Mg at the [1-10]-tilt Σ11 (332) symmetric grain boundary in fcc Cu, segregant areal density 0.83 nm^-2
functional: r2SCAN
remark: this method missed its lab check
segregation energy at the most favorable segregation site, referenced to the lowest-energy bulk Cu site (negative means segregation is favorable): -0.48 eV